DFT results

amorphous In-Ga-Zn-O (In:Ga:Zn = 3:1:1), O atom (neighbours Ga at 1.88 Å (which has 4 O), Zn at 2.04 Å (3 O), In at 2.12 Å (5 O), Zn at 2.15 Å (5 O); 2.56 Å from the defect) at an O vacancy (charge 0; the missing O was bonded to 2 In and 2 Zn; nearest metals In at 1.8 Å, Zn at 2.0 Å, Zn at 2.1 Å, In at 2.4 Å and Zn at 3.2 Å)
functional: LAK on r2SCAN geometries
remark: such values missed their lab check; a learned potential made the glass
quadrupole coupling C_Q of ¹⁷O: 2.52 MHz
field-gradient asymmetry η: 0.69

Fd-3m Ge_(1−x)B_x with x = 0.781% (3.4×10²⁰ substitutional B atoms per cm³), neutral dopants on a regular lattice, r2SCAN cell of the dopant-free crystal, SOC off, L valley used for the CBM
functional: TASK on r2SCAN geometries
remark: the same calculation in HSE06 missed its lab check; the band edge that is followed isn't the host's outermost in this method
theoretical change in the band gap on doping (between the host-like band edges): -0.021 eV

amorphous InGaZnO4 (a-InGaZnO4), In atom (bonded to 5 O; 3.46 Å from the defect) at interstitial H (charge -1; as a hydroxyl; nearest metals Zn at 2.6 Å, Zn at 2.7 Å, In at 2.7 Å, Ga at 3.1 Å and Ga at 3.3 Å)
functional: HSE06 on r2SCAN geometries
remark: such values missed their lab check, which had only other elements; a learned potential made the glass; metals trap two of the electrons, and in HSE06 such forms are almost never as stable as charge +1; includes a lasting rearrangement of the glass
quadrupole coupling C_Q of ¹¹⁵In: -269 MHz

single Ru adatom on Co(0001) with Cu in a quarter of its top layer
functional: RPBE
remark: the same calculation in r2SCAN+rVV10 missed its lab check on metal adatoms; the added element's arrangement is assumed
adsorption energy from the free atom (negative if bound): -4.183 eV